We ran DD-r2SCAN on the complex formed by Ga on the Zn site and Zn on the Ga site (Ga_Zn–Zn_Ga) in IGZO (P2/m) (cation-ordered cell, minimum-energy defect configuration for every charge state) (remark: the supercell may bias an open shell's anisotropy; not checked against measurements) and found that its slope of the formation energy with tensile biaxial strain in the (001) plane (charge +1, Fermi level at the valence band top) is 69 meV/% and its slope of the formation energy with tensile strain under uniaxial stress along [100] (charge +1, Fermi level at the valence band top) is 13 meV/%. We ran transition-state theory on rev-vdW-DF2//r2SCAN+rVV10 on the reaction [C2H3O2]* + Ru(tmm)(CO)3 → [C2H3O2]Ru(tmm)(CO)2* + CO (Ru(tmm)(CO)3 = tricarbonyl(trimethylenemethane)ruthenium) at a full inhibitor layer of acetic acid (bound by AcOH + OH* → C2H3O2* + H2O; 4.1 per nm²) on amorphous TiO2 with 4.1 OH per nm² (1.46 nm² cell, gas at 10 Pa) (remark: not checked against measurements; an unconfirmed saddle; one patch of a glass that a learned potential made; with estimated vibrations) and found that its log10 of the net rate per site in s⁻¹, ignoring competing reactions (150 °C) is -16.0, its log10 of the net rate per site in s⁻¹, ignoring competing reactions (250 °C) is -13.1 and its log10 of the net rate per site in s⁻¹, ignoring competing reactions (350 °C) is -11.1.